DFT results

According to HSE06 ΔSCF on r²SCAN+rVV10 geometries, an N atom (in C8H26N4Sn; bonded to 2 C and Sn; one of 2 alike) of reacted Sn(NMe2)4 (turned into C8H26N4Sn (with H2 from the slab, on O)) on α-quartz SiO2(0001) with a geminal silanol density of 9.7 nm⁻² (coverage 0.70 per nm²) (remark: not checked against measurements; other products may be lower) has a core-level N 1s binding-energy shift (relative to N bonded to 2 C and Sn in gaseous Sn(NMe2)4) of 0.82 eV.